RPBE//r2SCAN+rVV10 predicts that the reaction Ga(C2H5)3(g) → Ga(C2H5)2* + C2H5* (dissociative adsorption) at two bonded surface atoms (bare Si and bare Si) on H-covered Si(110) surface, apart from the reacting sites (1.25 nm² cell) (remark: not checked against measurements) has an adsorption energy before reaction (negative if bound) of 0.13 eV and an energy of the product relative to the separated reactants of -1.67 eV.